Calculated properties

| Compound | Symmetry | Case | Theory | Remark | Result | experiment |
|---|---|---|---|---|---|---|
| SnIr₂Ge | P6̄m2 | 1/1 superlattice | r2SCAN | - | V/N 17.9 Å³/atom | - |
| Pd₃Ni₃V₂ | Pmmn | 2/2 superlattice | PET-OMat-S (machine-learned potential) | - | ΔHf -0.22 eV/atom | - |
| NiCuRh₈ | P4/mmm | 1/1 superlattice | r2SCAN | - | average DOS within approximately ±0.4 eV of the Fermi level 1.363 states/eV per atom | - |
| Zr₆PbCd | P4/mmm | 1/1 superlattice | PBEsol | - | average DOS within approximately ±0.4 eV of the Fermi level 0.992 states/eV per atom | - |
| Pt2B | Pnnm | - | mBEEF | - | V/N 12.7 Å³/atom | - |
| Sn₂CaSe₃ | P3̄m1 | - | PBEsol | - | V/N 26.4 Å³/atom | - |
| SnAsSe₃ | - | sheet, bilayer, parallel stacking, Se over Se | BEEF-vdW | - | electron work function 5.49 eV | - |
| RbF | Cmcm | - | OFR2 | doubtful: it includes the strain energy of another functional's geometry | ΔHf -2.61 eV/atom | RbF (Fm-3m): formation enthalpy -557.7 kJ/mol (298 K) |